compound  system  functional  remark  result
Al(NMe2)3 adsorbed on bare Cu(111)  associative (non-dissociative) adsorption at 0.67 nm⁻²  rev-vdW-DF2  the same calculation in r2SCAN+rVV10 missed its lab check; counts from the monomer, though the vapour can be largely dimers  adsorption energy, defined as E(adsorbate/surface) − E(surface) − E(free adsorbate) -1.61 eV
Al(C₂H₅)₃ on Cp-covered NiAl(110) (mixed Al/Ni termination, initially 3.0 Cp ligands per nm²)  1.64 nm² surface supercell  optB88-vdW//rev-vdW-DF2  the same calculation in rev-vdW-DF2 missed its lab check on clean surfaces  energy of adsorption (negative = exothermic) -1.12 eV
HBr adsorbed on the hydroxylated anatase TiO₂ (001) surface (4.7 terminal OH nm⁻²)  associative (non-dissociative) adsorption at 0.78 nm⁻²  r2SCAN+rVV10  not checked against measurements; the real surface's reconstruction is left out; at best metastable, as a reacted form is lower in r2SCAN+rVV10  adsorption energy, defined as E(adsorbate/surface) − E(surface) − E(free adsorbate) -0.42 eV
Mo(NMe2)4 adsorbed on amorphous SiO2 with 2.1 OSiMe3 and 2.1 OH per nm²  associative (non-dissociative) adsorption at 0.69 nm⁻²  r2SCAN+rVV10  not checked against measurements; one small patch, and a learned potential made the glass; the surface is metastable, as it has a lower form  adsorption energy, defined as E(adsorbate/surface) − E(surface) − E(free adsorbate) -0.73 eV
BH₃(ads) on F-precovered Mo(110) with an F areal density of 10.7 × 10^14 cm⁻²  1.12 nm² surface supercell  RPBE//rev-vdW-DF2  the same calculation in rev-vdW-DF2 missed its lab check on clean surfaces; the layer rearranges into a higher form than its reference, and a lower one may exist; the layer has a lower arrangement that the search missed  energy of adsorption (negative = exothermic) -2.08 eV; weakening of adsorption relative to the clean surface (positive if weaker) 0.36 eV
HF(ads) on F-precovered Ir(211) with an F areal density of 14.6 × 10^14 cm⁻²  1.09 nm² surface supercell  optB88-vdW//rev-vdW-DF2  the same calculation in rev-vdW-DF2 missed its lab check on clean surfaces; an adsorbed state may be short-lived; the layer has a lower arrangement that the search missed  energy of adsorption (negative = exothermic) -0.26 eV; weakening of adsorption relative to the clean surface (positive if weaker) 0.03 eV
AlBr₂Cl adsorbed on the Al/Sc-terminated Al₃Sc(111) surface  -  r2SCAN+rVV10//rev-vdW-DF2  the same calculation in rev-vdW-DF2 missed its lab check  energy of adsorption (negative = exothermic) -2.04 eV; E_f (vs. Al(s), HBr(g), HCl(g), H₂(g)) -5.16 eV
Cl₂ on the chlorinated monoclinic HfO₂(-111) slab, terminal Cl at 2.3 nm⁻² and bridging Cl at 6.9 nm⁻²  associative (non-dissociative) adsorption at 0.76 nm⁻²  RPBE-D3//r2SCAN+rVV10  not checked against measurements  adsorption energy, defined as E(adsorbate/surface) − E(surface) − E(free adsorbate) -0.24 eV
(CH3)3CNH2 adsorbed on Co(0001)  -  r2SCAN+rVV10//rev-vdW-DF2  the same calculation in rev-vdW-DF2 missed its lab check  energy of adsorption (negative = exothermic) -1.28 eV; ΔE_form with CH₄, NH₃ and H₂ gases as the energy reference 1.65 eV
CoCp(CO)2 adsorbed on bare amorphous InGaZnO4  associative (non-dissociative) adsorption at 0.86 nm⁻²  r2SCAN+rVV10  not checked against measurements; one small patch, and a learned potential made the glass; a bond of the surface opens  adsorption energy, defined as E(adsorbate/surface) − E(surface) − E(free adsorbate) -2.43 eV
CF adsorbed on Ru(0001), with a full layer of H in fcc hollows  coverage 0.99 per nm², intact  vdW-DF2  not checked against measurements; at best metastable, as a reacted form is lower in r2SCAN+rVV10; a bond of the surface opens  adsorption energy, defined as E(adsorbate/surface) − E(surface) − E(free adsorbate) -3.34 eV
AlMe3 adsorbed on AlN(0001), with three F for every four top Al atoms  associative (non-dissociative) adsorption at 1.00 nm⁻²  ωB97M-V//r2SCAN+rVV10  not checked against measurements; the slab has an unscreened polarization field; counts from the monomer, though the vapour can be largely dimers; a bond of the surface opens  adsorption energy, defined as E(adsorbate/surface) − E(surface) − E(free adsorbate) -3.21 eV
NH adsorbate on a distorted, bare cubic TaN(100) slab  associative (non-dissociative) adsorption at 0.65 nm⁻²  vdW-DF2  the same calculation in r2SCAN+rVV10 missed its lab check; the clean slab has a lower form in this method; the thin slab distorts; the surface is metastable, as it has a lower form  adsorption energy, defined as E(adsorbate/surface) − E(surface) − E(free adsorbate) -5.17 eV
S adatom on a bare TiN(100) slab  adsorbate density 0.86 nm^-2  vdW-DF2  the same calculation in r2SCAN+rVV10 missed its lab check; a bond of the surface opens  adsorption energy, defined as E(adsorbate/surface) − E(surface) − E(free adsorbate) -4.00 eV
H₂S/fluorinated rutile-SnO₂(110) (F_t 4.7 nm⁻², F_br 4.7 nm⁻²)  associative (non-dissociative) adsorption at 0.78 nm⁻²  ωB97M-V//r2SCAN+rVV10  not checked against measurements; depends on the slab's thickness  adsorption energy, defined as E(adsorbate/surface) − E(surface) − E(free adsorbate) -0.32 eV
HI/Si(100)-(2×1)-Cl (one Cl bonded to each dimer atom)  associative (non-dissociative) adsorption at 0.85 nm⁻²  ωB97M-V//r2SCAN+rVV10  not checked against measurements  adsorption energy, defined as E(adsorbate/surface) − E(surface) − E(free adsorbate) -0.19 eV
aniline adsorbed on hydroxylated bixbyite In2O3(111), with 3.4 bridging OH per nm²  associative (non-dissociative) adsorption at 0.56 nm⁻²  ωB97M-V//r2SCAN+rVV10  not checked against measurements; a bond of the surface opens  adsorption energy, defined as E(adsorbate/surface) − E(surface) − E(free adsorbate) -1.70 eV
clean beta-phase Ga₂O₃(010) substrate after CH₄ adsorption  associative (non-dissociative) adsorption at 0.73 nm⁻²  RPBE-D3//r2SCAN+rVV10  the surface is metastable, as it has a lower form  adsorption energy, defined as E(adsorbate/surface) − E(surface) − E(free adsorbate) -0.21 eV
NHNH adsorbed on the W (110) facet  -  RPBE//rev-vdW-DF2  the same calculation in rev-vdW-DF2 missed its lab check  energy of adsorption (negative = exothermic) -2.95 eV; E_f (vs. NH₃(g), H₂(g)) 0.31 eV
imidazole adsorbed on 4H-SiC(0001), with one OH on each top Si atom  associative (non-dissociative) adsorption at 1.02 nm⁻²  HSE06-D3//r2SCAN+rVV10  not checked against measurements; an idealized termination  adsorption energy, defined as E(adsorbate/surface) − E(surface) − E(free adsorbate) -0.50 eV
H₂S/β-Si₃N₄(0001) adsorption system with site densities of 6.0 per nm² for OH and 6.0 per nm² for NH  associative (non-dissociative) adsorption at 0.67 nm⁻²  rev-vdW-DF2//r2SCAN+rVV10  not checked against measurements; the surface is metastable, as it has a lower form  adsorption energy, defined as E(adsorbate/surface) − E(surface) − E(free adsorbate) -0.30 eV
GaEt3 adsorbed on bare Ge(100), with buckled dimers (p(2×2))  associative (non-dissociative) adsorption at 0.78 nm⁻²  RPBE-D3//r2SCAN+rVV10  the same calculation in r2SCAN+rVV10 missed its lab check; at best metastable, as a reacted form is lower in r2SCAN+rVV10  adsorption energy, defined as E(adsorbate/surface) − E(surface) − E(free adsorbate) -0.91 eV
surface-bound SiF₂I₂ on IrSi (011) in the b < a < c axis setting, Si-terminated  -  rev-vdW-DF2  this method missed its lab check  energy of adsorption (negative = exothermic) -0.62 eV; ΔE_form (ref. HF(g), SiH₄(g), HI(g), H₂(g)) -4.38 eV
GaMe3 adsorbed on a free sheet of graphene  associative (non-dissociative) adsorption at 0.77 nm⁻²  rev-vdW-DF2//r2SCAN+rVV10  not checked against measurements  adsorption energy, defined as E(adsorbate/surface) − E(surface) − E(free adsorbate) -0.47 eV
GaMe3 adsorbed on amorphous Al2O3 with 7.2 OH per nm²  associative (non-dissociative) adsorption at 0.90 nm⁻²  HSE06-D3//r2SCAN+rVV10  not checked against measurements; one small patch, and a learned potential made the glass; the surface is metastable, as it has a lower form; a bond of the surface opens  adsorption energy, defined as E(adsorbate/surface) − E(surface) − E(free adsorbate) -1.38 eV
CH₄ adsorbed on the Si-terminated NbSi₂(10-12) surface  -  RPBE//rev-vdW-DF2  the same calculation in rev-vdW-DF2 missed its lab check  energy of adsorption (negative = exothermic) 0.06 eV
CoAl(110) slab with Al/Co termination carrying adsorbed Al(acac)Cl₂  acac: acetylacetonate  optB88-vdW//rev-vdW-DF2  the same calculation in rev-vdW-DF2 missed its lab check  energy of adsorption (negative = exothermic) -2.00 eV; energy of formation from Al(s), CH₄(g), H₂O(g), HCl(g) and H₂(g) -1.33 eV
BMe3 adsorbed on hydroxylated monoclinic ZrO2(-111), with 4.5 bridging OH per nm²  coverage 0.75 per nm², intact  HSE06-D3//r2SCAN+rVV10  not checked against measurements; a bond of the surface opens  adsorption energy, defined as E(adsorbate/surface) − E(surface) − E(free adsorbate) -1.18 eV
Rh(acac)(CO)2 adsorbed on Rh(111) precovered with 6.4 CH3 per nm²  1.57 nm² cell, acac: acetylacetonate  optB88-vdW//rev-vdW-DF2  the same calculation in rev-vdW-DF2 missed its lab check on clean surfaces  energy of adsorption (negative = exothermic) -2.80 eV; weakening of adsorption relative to the clean surface (positive if weaker) 0.47 eV
ZrCl₄ adsorbate on the clean (0001) surface of titanium  associative (non-dissociative) adsorption at 0.84 nm⁻²  r2SCAN+rVV10  this method missed its lab check; partly dissociated, with a bond stretched by over 18%; may include a change of the slab's magnetic state; the slab's magnetism is unchecked; the slab's magnetism is probably much exaggerated; at best metastable, as a reacted form is lower in r2SCAN+rVV10  adsorption energy, defined as E(adsorbate/surface) − E(surface) − E(free adsorbate) -4.84 eV
InMe3 adsorbed on Si0.5Ge0.5(100)-(2×1), with one H on each dimer atom  associative (non-dissociative) adsorption at 0.82 nm⁻²  ωB97M-V//r2SCAN+rVV10  not checked against measurements; one random arrangement of the alloy; at best metastable, as a reacted form is lower in r2SCAN+rVV10  adsorption energy, defined as E(adsorbate/surface) − E(surface) − E(free adsorbate) -0.58 eV